r²SCAN+rVV10 run on bare W(110), surface W atom (bonded to 10 W, and to 2 C and Ru of the adsorbate; level with the adsorbate-free surface's top heavy atom) beside reacted tricarbonyl(2,3-dimethylbutadiene)ruthenium (split into C8H10O2Ru (on W) and CO (on W)), coverage 0.88 per nm² (remark: other products may be lower) finished: shortest bond length W-W = 2.63 Å, longest bond length W-W = 3.30 Å, shortest bond length W-C (to the adsorbate) = 2.19 Å, longest bond length W-C (to the adsorbate) = 2.29 Å, bond length W-Ru (to the adsorbate) = 2.53 Å